crystal & case & theory & remark & log10 D (cm²/s) at 100 °C, q = +1 \\
\hline
H interstitial in an amorphous In-Ga mixed oxide (In:Ga = 2:1 by moles of metal) & 180-atom supercell, sample 2 & HISS + transition-state theory with r2SCAN prefactors & a learned potential made the glass; the activation energy is too high, to judge by measurements & -17.2 \\